With DFT-r2SCAN, we obtain for Pt2CsSe3 [No. 166] a lattice constant a of 7.444 Å, a c lattice constant of 21.66 Å, a density of 7.287 g/cm³ and a mean nearest-neighbor separation of 2.655 Å.
With r²SCAN+D3(BJ), we obtain for HfSeTe [P3m1] (at 1.5 GPa) a lattice constant a of 3.813 Å, a c lattice constant of 19.05 Å, a density of 7.998 g/cm³, a mean nearest-neighbor separation of 2.749 Å, a d_min(Hf–first shell) of 2.654 Å and a longest Hf–X distance (X = first-shell neighbor) of 2.866 Å.
With DFT-r2SCAN, we obtain for La2Ru4ZnGe3 [P-4m2] a lattice constant a of 4.353 Å, a c lattice constant of 9.809 Å, a density of 8.625 g/cm³ and a mean nearest-neighbor separation of 2.629 Å.
Calculations on Zr4Mo4Al3Ga [Amm2] (-2.4% biaxial strain in the (001) plane) with DFT-r2SCAN yield a lattice constant a of 5.272 Å, a b of 5.273 Å, a c lattice constant of 15.16 Å, a density of 7.088 g/cm³, a mean nearest-neighbor separation of 2.694 Å and a d_min(Ga–first shell) of 2.706 Å.
Calculations on CrB-type TiB with DFT-r2SCAN yield a lattice constant a of 3.280 Å, a b of 8.467 Å, a c lattice constant of 3.048 Å, a density of 4.604 g/cm³, a mean nearest-neighbor separation of 2.085 Å and an average distance from B to its 2 nearest neighbors of 1.819 Å. In the lab, TiB (Pnma) shows a density of 4.5 g/cm³.
Calculations on CuNb5 [No. 123] with DFT-r2SCAN yield a lattice constant a of 3.327 Å, a c lattice constant of 9.190 Å, a density of 8.618 g/cm³ and a mean nearest-neighbor separation of 2.788 Å.
With DFT-r2SCAN, we obtain for Ga2O3 [No. 160] ((0001) in-plane biaxial strain of -0.5%) a lattice constant a of 3.135 Å, a c lattice constant of 17.96 Å, a density of 6.105 g/cm³, a mean nearest-neighbor separation of 1.942 Å, a d_min(O–first shell) of 1.811 Å and a longest O–X distance (X = first-shell neighbor) of 2.065 Å. In the lab, unstrained Ga2O3 (α, R-3c) shows a density of 6.4 g/cm³.
Calculations on Ni2Ga2Al [P-3m1] (-1% biaxial strain in the (0001) plane) with DFT-r2SCAN yield a lattice constant a of 3.974 Å, a c lattice constant of 4.856 Å, a density of 7.095 g/cm³, a mean nearest-neighbor separation of 2.409 Å, a d_min(Ga–first shell) of 2.427 Å and a longest Ga–X distance (X = first-shell neighbor) of 2.875 Å.